First-principles data

Compound, Symmetry, System, Theory, Remark, ¹¹⁵In isotropic hyperfine constant [MHz], Anisotropic ¹¹⁵In hyperfine interaction constant b (A∥ = a + 2b) [MHz]
zinc-blende InP, F-43m, "N on P's site next to a vacancy of In, charge -2, spin 1/2, about Cs symmetry, nucleus: In with 4 P at 2.53 to 2.60 Å, 6.37 Å from the atom with the most spin, mean of 2 alike", DD-PBE0 on HSE06 geometries, the isotropic part lacks core polarization, 36.7, 4.28
bixbyite In2O3, No. 206, "Ga_In-Al_In complex, charge +1, spin 1/2, on the In site with 6 O at a mean 2.18 Å and the In site with 6 O at a mean 2.19 Å, about C1 symmetry, nucleus: In with 6 O at 2.12 to 2.22 Å, 2.22 Å from the atom with the most spin", PBEsol on HSE06 geometries, the isotropic part lacks core polarization, -98.6, -2.24
InGaZnO4, P2/m, "Li on Zn's site next to W on In's site, Ga and Zn ordered in rows, charge 0, spin 1, on the In site with 6 O at a mean 2.19 Å, about C1 symmetry, nucleus: In with 6 O at 2.14 to 2.23 Å, 3.33 Å from the atom with the most spin, mean of 2 alike", PBEsol on HSE06 geometries, sensitive to the k-mesh; the isotropic part lacks core polarization, 369, 2.85